Simulation summary

We ran PBEsol+D3(BJ) on ordered GaTe₀.₂₅Se₀.₇₅ (P3m1) and found that its electron effective mass is 0.08 m_e.
We ran r2SCAN on the aluminum tantalum oxide AlTaO₄ (Cmc2₁) (biaxial ε∥ = +1.5%, (001) plane) (remark: doubtful) and found that its electron effective mass is 2.21 m_e.
When SrPbZrTiO₆ (F4̄3m) (biaxial ε∥ = +3.6%, (001) plane) is calculated with PBE (remark: doubtful), the electron effective mass is 0.78 m_e.
We ran PBEsol on the yttrium scandium indium nitride YSc₂In₂N₅ (R3̄m) (biaxial ε∥ = +0.5%, (112̄0) plane) (remark: doubtful) and found that its electron effective mass is 0.56 m_e.
We ran revPBE on Sr₂ZrGeO₆ (Fm3̄m) and found that its electron effective mass is 0.43 m_e.
When SrMgO2 (Pnma) is calculated with PBE, the electron effective mass is 0.36 m_e.
We ran r2SCAN on Ga2Al3As5 (R3m) and found that its electron effective mass is 0.10 m_e.
We ran PBEsol on the magnesium mercury zinc telluride MgHgZnTe₃ (Cm) and found that its electron effective mass is 0.07 m_e.
We ran PBE+D3(BJ) on ordered Ga₀.₇₅Al₀.₂₅Te₀.₁₂₅Se₀.₈₇₅ (P3m1) (biaxial ε∥ = +1%, (101̄0) plane) (remark: doubtful) and found that its electron effective mass is 0.40 m_e.
When ordered Ge₁.₅Si₁.₅N₄ (R3) (shear strain of +4.5% between the [0001] and [112̄0] directions) is calculated with GLLB-SC, the electron effective mass is 0.34 m_e.
We ran LDA (VWN) on Li2SnF6 (P-31m) and found that its electron effective mass is 0.79 m_e.
We ran PBE on the rubidium sodium selenide RbNaSe (F4̄3m) and found that its electron effective mass is 0.28 m_e.
When the yttrium niobium oxide YNbO₄ (P4̄m2) is calculated with PBEsol (remark: doubtful), the electron effective mass is 0.60 m_e.
We ran PBE on ordered GeS₀.₂Te₀.₈ (Cm) (biaxial ε∥ = +2.4%, (001) plane) and found that its electron effective mass is 0.22 m_e.
We ran rev-vdW-DF2 on PbSnSSe (Amm2) (-1% uniaxial strain along [100]) (remark: doubtful) and found that its electron effective mass is 0.21 m_e.
We ran PBE on zircon-type CaCrO₄ (biaxial ε∥ = +1.5%, (001) plane) and found that its electron effective mass is 1.44 m_e.